When cubic SbAs3O6 [P4332, No. 212] is calculated with r²SCAN+rVV10, the elongation ratio of the Wulff shape is 1 and the equilibrium crystal shape (ECS) flatness is 1.
When tetragonal Nd2MgCu2 [P4/mbm, No. 127] is calculated with r²SCAN, the elongation ratio of the Wulff shape is 1, the equilibrium crystal shape (ECS) flatness is 1.06, the surface area fraction of the dominant form on the equilibrium crystal shape is 37 %, the weighted surface energy of the Wulff shape is 1.03 J/m², the ΔE_f (5 nm particle) is -0.001 eV atom⁻¹ and the sphericity of the Wulff shape is 0.96.
When hexagonal Ba2Mg2CuP3 [P63/mmc, No. 194] is calculated with r²SCAN+rVV10, the elongation ratio of the Wulff shape is 1.03, the equilibrium crystal shape (ECS) flatness is 1, the weighted surface energy of the Wulff shape is 0.89 J/m², the ΔE_f (5 nm particle) is -0.868 eV atom⁻¹ and the sphericity of the Wulff shape is 0.95.
We ran r²SCAN+D4 on rhombohedral Bi2Ge3Se6 [R3m, No. 160] and found that its elongation ratio of the Wulff shape is 1, its equilibrium crystal shape (ECS) flatness is 2.66, its surface area fraction of the dominant form on the equilibrium crystal shape is 50 %, its weighted surface energy of the Wulff shape is 0.26 J/m², its ΔE_f (5 nm particle) is -0.191 eV atom⁻¹ and its sphericity of the Wulff shape is 0.80.
We ran r²SCAN on orthorhombic SrPtO3 [Pnma, No. 62] and found that its elongation ratio of the Wulff shape is 1.01, its equilibrium crystal shape (ECS) flatness is 1.27, its surface area fraction of the dominant form on the equilibrium crystal shape is 30 %, its weighted surface energy of the Wulff shape is 1.25 J/m², its ΔE_f (5 nm particle) is -1.602 eV atom⁻¹ and its sphericity of the Wulff shape is 0.92.
When monoclinic La2ThScNi4 [Pm, No. 6] is calculated with r²SCAN, the elongation ratio of the Wulff shape is 1.03, the equilibrium crystal shape (ECS) flatness is 1.2, the surface area fraction of the dominant form on the equilibrium crystal shape is 14 %, the weighted surface energy of the Wulff shape is 1.15 J/m², the ΔE_f (5 nm particle) is -0.162 eV atom⁻¹ and the sphericity of the Wulff shape is 0.94.
We ran r²SCAN on cubic ScZr3O [Pm-3m, No. 221] and found that its elongation ratio of the Wulff shape is 1, its equilibrium crystal shape (ECS) flatness is 1, its surface area fraction of the dominant form on the equilibrium crystal shape is 49 %, its weighted surface energy of the Wulff shape is 1.52 J/m², its ΔE_f (5 nm particle) is -0.920 eV atom⁻¹ and its sphericity of the Wulff shape is 0.93.
When MnCoSn4 [I422] is calculated with r²SCAN, the elongation ratio of the Wulff shape is 1, the equilibrium crystal shape (ECS) flatness is 1.05, the surface area fraction of the dominant form on the equilibrium crystal shape is 46 %, the weighted surface energy of the Wulff shape is 0.65 J/m², the ΔE_f (5 nm particle) is 0.164 eV atom⁻¹ and the sphericity of the Wulff shape is 0.93.